First-principles data

PBEsol predicts that BaCa3Pd in I4mm has a calculated band gap of 0.00 eV.
r2SCAN+rVV10 gives Ag₂NiAl₃ in P4/mmm a volume of 14.5 Å³/atom.
PET-OMAD-S (machine-learned potential) predicts that MgPd₂Cu in P4/mmm (remark: doubtful: it relaxed to a cell whose proportions differ from the given one's by over 8%) has an elastic constant C44 of 85.80 GPa, a Poisson's ratio (Hill average) of 0.343, a longitudinal speed of sound in a polycrystal of 4.671 km/s, a transverse speed of sound in a polycrystal of 2.285 km/s and an elastic Debye temperature of 316.6 K.
vdW-DF3-opt1 gives RbCs₂P in Fm-3m a volume of 37.1 Å³/atom.
r2SCAN predicts that Ta2HfSi3C6 in P3m1 has a density of 7.709 g/cm³, a mean distance to the nearest neighbour of 1.971 Å, a lattice constant a of 3.243 Å, a lattice constant c of 16.47 Å and a mean distance from the Hf site to its 4 nearest neighbours of 2.124 Å.
HSE06 gives MgGa in Pm-3m a density of states within about 0.2 eV of the Fermi level of 0.329 states/eV per atom and a mean Fermi velocity of 15.75 10⁵ m/s.
HSE06 predicts that BaSrPCl in R3m has an energy of formation of -1.81 eV/atom.
r2SCAN+SOC gives ordered In₀.₂₅Ga₀.₅Al₀.₂₅Sb in I-4 (uniaxial [110] strain of +3%) a volume of 30.9 Å³/atom.